Calculated properties

Crystal & Space group & Case & Functional & Remark & E_f [eV] \\
\hline
Mg7CuO8 & P4/mmm, #123 & neutral Mg vacancy (site 1 of 4), 32-atom cell, chemical potentials of the pure elements & LAK & doubtful: it includes the strain energy of another functional's geometry & 5.7 \\